Computed values

a-Ga-Zn-O with an Ga:Zn atomic ratio of 1:5 by HSE06 (remark: a learned potential made the glass) -> share of the highest filled state on Ga 0 %, share of the highest filled state on Zn 19 %, share of the highest filled state on O 80 %
amorphous Ga2O3 by HSE06 (remark: a learned potential made the glass) -> share of the highest filled state on Ga 5 %, share of the highest filled state on O 95 %